Computed values

formula  space group  method  result
Rh<sub>6</sub>Ni<sub>5</sub>Mo  Cmmm, No. 65  r2SCAN  E<sub>form</sub> -0.04 eV per atom
LiSiS<sub>2</sub>  P2/m, No. 10  r2SCAN  ⟨V<sub>Bader</sub>⟩(Li) 3.8 Å^3; ⟨V<sub>Bader</sub>⟩(Si) 9.0 Å^3; ⟨V<sub>Bader</sub>⟩(S) 31.1 Å^3